Crystal; Space group; System; Method; Remark; Result
ZrSn4S10; C2/m; -; PET-OMAD-S+D3(BJ) (machine-learned potential); -; volume 21 A^3/atom
ordered Cd0.2Zn0.8Se0.2Te0.8; Imm2; -; BEEF-vdW; doubtful: it includes the strain energy of another functional's geometry; formation energy -0.5 eV/atom
(010)-oriented BeCd2SeTe2 surface; Imm2; 4.3 Å film; hybrid DFT (HSE06); -; CBM depth below vacuum 2.9 eV
ZrMo3C2N2; C2/m; -; DFT (r2SCAN); -; minimum atomic pair distance r_min 2.127 Å
La2Pd3Ga4Sn; P-4m2; neutral interstitial Ga, 30-atom cell; hybrid DFT (HSE06); -; D(E) averaged from about 0.4 eV below to about 0.4 eV above EF 0.356 states/eV per atom
LaCoSb2; P4/nmm; (101) surface, 8.0 Å film; DFT (r2SCAN); -; electron work function 4.3 eV
LaCrS3; Pnma; (010) surface, 3.8 Å film; r2SCAN+rVV10; -; maximum atom-resolved spin moment 2.717 μB
(100)-oriented WCoPt2 surface; I4/mmm; 3.8 Å film; DFT (r2SCAN); -; "average nearest-neighbor distance 2.572 Å; slab thickness d between the centres of the outermost atoms 2.398 Å; minimum atomic pair distance r_min 2.550 Å"
(100)-oriented CdZn2SeTe2 surface; I-4m2; 4.3 Å film; PBEsol+D3; -; E_vac − E_VBM 5.3 eV
(100)-oriented RuIr2Cu2Al4 surface; I-4m2; 4.0 Å film; hybrid DFT (HSE06); -; E_vac − E_VBM 4.5 eV
(110)-oriented IrCoAl2 surface; P4/mmm; 4.1 Å film; DFT-PBEsol; -; surface energy per unit area 2.5 J/m2
Ti2AgAl3; R-3m; Hg-for-Al substitution, 1 in 12; SevenNet-l3i5 (machine-learned potential); -; energy of substitution 0.7 eV